DFT results

According to HSE06 on r2SCAN geometries, I-doped In2O3 (Ia-3, 9.5×10²⁰ cm⁻³, 2.08% of O sites substituted) (periodic dopants in charge state q = 0, undoped lattice parameters from r2SCAN, w/o SOC) (remark: not checked against measurements) has a calculated mean energy of the lowest impurity band in the gap (above the valence band edge) of 0.15 eV, a calculated bottom of the lowest impurity band in the gap (above the valence band edge) of 0.02 eV, a calculated top of the lowest impurity band in the gap (above the valence band edge) of 0.29 eV, a filling of the lowest impurity band in the gap of 100 %, a share on I of the lowest impurity band in the gap of 18 % and a share on I's neighbors of the lowest impurity band in the gap of 3 %.
According to LAK on r2SCAN geometries, heavily titanium-doped 3C-SiC (F-43m, doping concentration 3.0×10²¹ cm⁻³, 6.25% C-site substitution) (periodic doping, neutral charge state, lattice vectors held at pristine r2SCAN values, 3m symmetry at the dopant, SOC off) (remark: not checked against measurements; the valence band edge is ill-defined) has a calculated mean energy of the lowest impurity band in the gap (above the valence band edge) of 1.14 eV, a calculated bottom of the lowest impurity band in the gap (above the valence band edge) of 0.88 eV, a calculated top of the lowest impurity band in the gap (above the valence band edge) of 1.45 eV, a filling of the lowest impurity band in the gap of 100 %, a share on Ti of the lowest impurity band in the gap of 45 % and a share on Ti's neighbors of the lowest impurity band in the gap of 23 %.
According to TASK on r2SCAN geometries, Zn2SnO4 (P4122) with Ce on 6.25% of the Sn sites (7.7×10²⁰ cm⁻³) (periodic array of neutral dopants, at the undoped r2SCAN lattice, no spin-orbit coupling) (remark: not checked against measurements) has a calculated mean energy of the lowest impurity band in the gap (above the valence band edge) of 2.43 eV, a calculated bottom of the lowest impurity band in the gap (above the valence band edge) of 2.43 eV, a calculated top of the lowest impurity band in the gap (above the valence band edge) of 2.43 eV, a filling of the lowest impurity band in the gap of 0.0 %, a share on Ce of the lowest impurity band in the gap of 100 % and a share on Ce's neighbors of the lowest impurity band in the gap of 0.0 %.